Simulation summary

| Compound | Case | Method | Remark | Nuclear quadrupole coupling constant C_Q of ⁷¹Ga [MHz] |
|---|---|---|---|---|
| amorphous InGaZnO4 of low density (5.53 g/cm³) | Ga atom (bonded to 5 O; 3.76 Å from the defect) at an O vacancy holding one H (charge +1; as H on metal; the missing O was bonded to 1 Ga and 3 Zn; nearest metals Ga at 1.9 Å, Zn at 2.1 Å, Zn at 2.7 Å, Zn at 3.3 Å and Zn at 3.4 Å) | LAK on r2SCAN geometries | such values missed their lab check; a learned potential made the glass | -11.0 |